Calculated properties

[HSE06] LuYS3 in Pnma: calculated bandgap = 1.5 eV
[GW (G0W0@r²SCAN)] CsPt2S3 in R-3m, start: r²SCAN: calculated bandgap = 2.2 eV
[DD-r²SCANH with spin-orbit coupling] LiBi(CO3)2 in Pmn21: calculated bandgap = 5.2 eV
[HSE06] orthorhombic Cs2AgPdI5 in Pmm2: calculated bandgap = 1.6 eV
[r²SCAN+rVV10] tetragonal AgAlGeTe4 in I-4: calculated bandgap = 0.7 eV
[HSE06] orthorhombic TlAgHfTe3 in Cmcm: calculated bandgap = 0.6 eV
[r2SCAN] tetragonal YRu2B2 in I4/mmm: calculated bandgap = 0.0 eV
[HSE06] trigonal Pb3Ti3O6(BO3)2 in P31m: calculated bandgap = 3.8 eV
[HSE06] trigonal KY2CuO4 in P-3m1: calculated bandgap = 4.0 eV
[r2SCAN] tetragonal NbBe12 in I4/mmm: calculated bandgap = 0.0 eV; vs experiment: band gap 0 eV (metallic, no gap)
[HSE06+D3] trigonal Zn2P2Se6 in P-31c: calculated bandgap = 2.4 eV
[r2SCAN] Hg2Nb2O7 in I41md: calculated bandgap = 1.1 eV; vs experiment: Hg2Nb2O7 (Fd-3m): band gap 1.8 eV (n-type electrode)